First-principles data

Task: estimate the PBEsol on r²SCAN+rVV10 geometries result for an unsupported (11-20)-oriented slab of 8 cation layers from the P-3m1 hexagonal polymorph of La2O3 (planes indexed using lattice constants 3.9, 3.9, 6.1 Å, after adsorption of 2 H2O on each face of the 41 Å² cell) (remark: not checked against measurements; sensitive to the arrangement of H).
Answer: absolute electrostatic potential energy difference between the vacuum regions on either side of the slab 0.01 eV

Task: estimate the rev-vdW-DF2//r²SCAN+rVV10 result for GaEt3 adsorbed on aminated monoclinic HfO2(001), with 3.8 bridging NH2 and 3.8 bridging OH per nm² (adsorbed without dissociation, 0.95/nm²) (remark: not checked against measurements; the surface is metastable, as it has a lower form).
Answer: adsorption energy (negative if bound) -0.93 eV

Q: What does r²SCAN+rVV10 give for the band of the antisymmetric C-H stretch of CH3 bonded to C (12 modes per cell) at the reacting site after the step N-H* + Mo(NtBu)2(NMe2)2 → N-Mo(NtBu)2(NMe2)* + HNMe2 on NH2/NH-terminated β-Si3N4(0001) (6.0 NH2 nm⁻², 6.0 NH nm⁻²) (1.5 nm² surface cell) (remark: such values missed their lab check in r2SCAN+rVV10; the product may have lower forms)?
A: The intensity-weighted mean harmonic frequency is 3096 cm^-1, the anharmonic wavenumber estimated from a Morse potential is 2967 cm^-1 and the harmonic wavenumber after deuteration (H → D) is 2293 cm^-1.

Task: estimate the LAK on r²SCAN geometries result for an O atom (bonded to 2 Ga and 2 Zn at 1.91 to 2.10 Å) in amorphous indium gallium zinc oxide with an atomic ratio of In:Ga:Zn = 1:1:4 (pristine, quenched model 6) (remark: such values missed their lab check; a learned potential made the glass).
Answer: ¹⁷O NMR quadrupolar coupling parameter C_Q 1.56 MHz